DFT results

compound, case, method, remark, aluminum 2p3/2 ionisation energy referred to the adsorbate-free surface's vacuum level after calibration against a single measured line [eV]
amorphous Al2O3 surface at a coverage of 7.2 F atoms per nm², "surface Al atom (bonded to F and 3 O; 1.6 Å below the adsorbate-free surface's top heavy atom) beside intact adsorbed EtSH, surface concentration Γ = 0.90 nm⁻²", r2SCAN ΔSCF on r2SCAN+rVV10 geometries, "its lab check passed, but had no case like this; one small patch, and a learned potential made the glass; the surface is metastable, as it has a lower form; its calibration, in a metal, may not carry over; a bond of the surface opens", 81.08